First-principles data

Compound  System  Theory  Remark  Result
an extra Cl atom in amorphous TiSi  in one cell, at the most stable site, with nearby atoms Ti 2.40, Ti 2.43, Ti 2.44, Ti 2.51, Ti 2.70 Å away  r²SCAN  a most stable site has a host atom moved to another place, and a lower one may have been missed; a learned potential made the glass  lowest of the three local vibrational mode (LVM) frequencies of Cl in the frozen host 260 1/cm; frequency of the second-lowest of the three chlorine vibrational modes with the host held fixed 274 1/cm; vibrational frequency ν_max of Cl (highest of 3 modes, fixed host) 299 1/cm
transition state for Cl diffusion into Ti(0001)  1.9 Cl/nm², most stable subsurface site at depth ≤ 2.15 Å ↔ most stable site at depth 2.15–4.3 Å  rev-vdW-DF2  magnetic, but relaxed without spin; a whole plane shifted sideways, so it may depend on the slab's size  lower of the two Cl vibrational frequencies perpendicular to the path (host atoms fixed) 328 1/cm; frequency ν of the stiffer of the two Cl vibrations perpendicular to the diffusion path, host held fixed 395 1/cm